PBEsol run on (101)-oriented alpha-cristobalite SiO2 with 4.9 Q3 Si-OH surface sites per nm², band of the symmetric C-H stretch of CH3 bonded to Si (3 modes per cell) at the reacting site before the step O-SiMe3* + SiH2(NEt2)2 → O-SiH2(NEt2)* + SiMe3(NEt2) (earlier: SiMe3(NMe2) binds at O-H and loses NMe2 as HNMe2), simulation cell of 1.6 nm² (remark: not checked against measurements) finished: out-of-plane IR intensity per cell = 1.6 km/mol